Sc/W site exchange in tetragonal Sc2WO6 (P42/mnm) (charge: 0) was studied in r²SCAN, where its close anti-site pair energy equals 0.93 eV. Within r²SCAN, Mg and Zn on each other's sites in MgAg2Zn (Fm-3m) (charge: 0) is found to have a close anti-site pair energy of 0.19 eV. Cu/Si site exchange in orthorhombic Zr2CuSi4 (Cmcm) (charge: 0) was studied in r²SCAN, where its close anti-site pair energy equals 0.87 eV. Within r²SCAN, Co/Mn site exchange in Heusler Co2MnGa (Fm-3m) (charge: 0) is found to have a close anti-site pair energy of -0.15 eV. Hf/Zr site exchange in cubic HfZrMnIr (F-43m) (charge: 0) was studied in r²SCAN, where its close anti-site pair energy equals 0.00 eV. Ir/Si site exchange in monoclinic Ca2Ir2Si (C2/c) (charge: 0) was studied in r²SCAN, where its close anti-site pair energy equals 2.38 eV. Within r²SCAN, Cr and N on each other's sites in rock-salt CrN (Fm-3m) (charge: 0) is found to have a close anti-site pair energy of 14.49 eV. Within r²SCAN+rVV10, S/Se site exchange in monoclinic Si2SeS3 (Cm) (charge: 0) is found to have a close anti-site pair energy of -0.01 eV. Within r²SCAN, Ga/Pt site exchange in orthorhombic LaPtGa (Pnma) (charge: 0) is found to have a close anti-site pair energy of 0.77 eV. B/Ru site exchange in orthorhombic Ho2RuB6 (Pbam) (charge: 0) was studied in r²SCAN, where its close anti-site pair energy equals 4.48 eV. Within r²SCAN, Eu/Zn site exchange in hexagonal EuZn5 (P6/mmm) (charge: 0) is found to have a close anti-site pair energy of 3.02 eV. Within r²SCAN, O/Se site exchange in monoclinic Sn(SeO3)2 (P21/c) (charge: 0) is found to have a close anti-site pair energy of 6.87 eV.